With r²SCAN, we obtain for Cu solute at the Σ9 (114)[1-10] STGB in bcc Mo (occupying Mo lattice sites, 2.37 solutes per nm²) a shortest Cu-Mo distance of 2.52 Å, a Bader charge of the Cu solute of -0.66 e and an expansion normal to the boundary, relative to the clean one of -0.16 Å.